Calculated properties

We ran HISS on hafnium-site magnesium in baddeleyite-type hafnium(IV) oxide (net spin 2 μB at charge +2 and 1 μB at charge +1) (remark: the same atoms are lower as another defect; from an extrapolated curve; such values missed their lab check) and found that its structural relaxation energy of the q = +2 state from the atomic positions of the q = +1 state is 1.30 eV and its Huang-Rhys parameter for charge state +2, from the relaxed geometry of charge state +1 is 42.